DFT results

ordered Li₀.₅Na₀.₅Cl (space group #122) | DFT-r2SCAN (remark: without LO-TO splitting) | highest-frequency Γ mode without LO–TO splitting 348 cm^-1